Calculated properties

IrSi (Pnma, No. 62), randomly located iridium vacancy defects (V_Ir), 12.0 defects per 100 lattice sites, i.e. 24% of the Ir sublattice | PBEsol (remark: a cell changed shape, which a film might not allow) | shortest Ir–Ir distance 2.75 angstrom | minimum Ir–Si nearest-neighbor distance 2.25 angstrom | shortest Si–Si distance 2.33 angstrom
IrAl (Pm-3m, No. 221), aluminum atoms randomly occupying iridium lattice sites, 11.8 defects per 100 lattice sites, i.e. 24% of the Ir sublattice | PBEsol (remark: a cell changed shape, which a film might not allow) | shortest Ir–Ir distance 2.81 angstrom | minimum Ir–Al nearest-neighbor distance 2.46 angstrom | shortest Al–Al distance 2.58 angstrom